{"compound": "(001)-oriented monoclinic HfO2 between (001)-oriented Ti3AlC electrodes", "system": "Al atom (bonded to 7 Ti at 2.72 to 2.90 Å, 1 Al at 2.74 Å and 1 Hf at 3.35 Å; bonded to the added Al; in the electrode's outer plane) at Al on Ti's site (in the electrode's outer plane) in a stack", "method": "PBEsol ΔSCF on r2SCAN geometries", "remark": "atoms' shifts narrowly missed their lab check; one small model of the interface; the stack's own moments are left out", "Al 2p BE (vs. E_F, calibrated to one measured line) [eV]": 72.13}